Calculated properties

formula  space group  case  theory  remark  ¹⁷O quadrupole coupling constant [MHz]  net spin within the atom's Voronoi cell [electrons]
MgO  Fm-3m  Ga on Mg's site next to Sc on Mg's site, charge -1, spin 1/2, about C2v symmetry, nucleus: O with 5 Mg at 2.07 to 2.12 Å and 1 Sc at 2.32 Å, 2.32 Å from the atom with the most spin, mean of 2 alike  r2SCAN on HSE06 geometries  -  0.36  0.009
alpha-aluminum oxide  R3̄c, No. 167  Ir substitutional on Al, charge -2, spin 1, about C3 symmetry, nucleus: O with 3 Al at 1.77 to 1.89 Å and 1 Ir at 2.13 Å, 2.13 Å from the atom with the most spin, mean of 3 alike  r2SCAN on HSE06 geometries  this charge is never the stable one  1.94  0.066
cubic yttria  Ia3̄, No. 206  H–H defect pair (Hᵢ–Hᵢ), charge +1, spin 1/2, about C1 symmetry, nucleus: O with 4 Y at 2.26 to 2.32 Å and 1 H at 2.43 Å, 2.43 Å from the atom with the most spin  r2SCAN on HSE06 geometries  this charge is never the stable one  -1.31  0.072
monoclinic gallium(III) oxide  -  Rh substitutional on Ga, charge +1, spin 1/2, on the Ga site with 6 O at a mean 2.00 Å, about Cs symmetry, nucleus: O with 2 Ga at 1.88 Å and 1 Rh at 1.93 Å, 1.93 Å from the atom with the most spin  r2SCAN on HSE06 geometries  -  4.33  0.165